Calculated properties

Within r²SCAN+rVV10 with HSE06 band edges, the point defect Cl_S in Pt3Rb2S4 [Fmmm] is found to have a trap level Et − Ev (+1/0) of 1.22 eV, a trap depth Ec − Et (+1/0) of 1.15 eV, a trap level Et − Ev (0/-1) of 1.36 eV and a trap depth Ec − Et (0/-1) of 1.01 eV. Within r²SCAN with HSE06 band edges, the point defect v_Cu in CuInS5Zn3 [P1] (site 1a: 0 0 0) is found to have a trap level Et − Ev (0/-1) of 0.14 eV and a trap depth Ec − Et (0/-1) of 2.04 eV. Within DFT-HSE06, La on Ba's site in Ba2CaWO6 [I4/m] (remark: further charges may be stable) is found to have a trap level Et − Ev (+1/0) of 4.00 eV and a trap depth Ec − Et (+1/0) of 0.33 eV. The point defect Ca_Mg in CaMg3N4Si [I41/a] (frac. coords [0.01, 0.38, 0.32], Wyckoff symbol 16f) was studied in DD-RSH-CAM, where its trap level Et − Ev (+1/0) equals 0.64 eV, its trap depth Ec − Et (+1/0) equals 3.72 eV, its trap level Et − Ev (0/-1) equals 4.29 eV and its trap depth Ec − Et (0/-1) equals 0.07 eV.